{"formula": "Mg3CdTe4", "sg": "P-43m", "case": "Ti on Mg's site, an ordered alloy", "xc": "r2SCAN+rVV10", "distance from the Ti atom to its nearest neighbour, Te (charge +2) [Å]": 2.65, "displacement of the Ti atom from the lattice site (charge +2) [Å]": 0.01, "distance from the Ti atom to its nearest neighbour, Te (charge +1) [Å]": 2.72, "displacement of the Ti atom from the lattice site (charge +1) [Å]": 0.01, "distance from the Ti atom to its nearest neighbour, Te (charge 0) [Å]": 2.80, "displacement of the Ti atom from the lattice site (charge 0) [Å]": 0.00}